DFT results

[DFT-HSE06] an O vacancy near the interface of SiO2 on the polar faces of 4H-SiC (model 3), 3.2 Å into the amorphous SiO2 from interface 1, the Si face, (0001), of 4H-SiC against SiO2, at a site bonded to 2 Si (remark: one site in one model; one charge is only metastable; this method missed its lab check; includes rebonding): vertical level above valence band of 4H-SiC (charge -1 to 0) = 1.57 eV, relaxation energy after the vertical transition (charge -1 to 0) = 4.10 eV, mass-weighted displacement ΔQ between the charge states (0/-1) = 8.5 amu^½ Å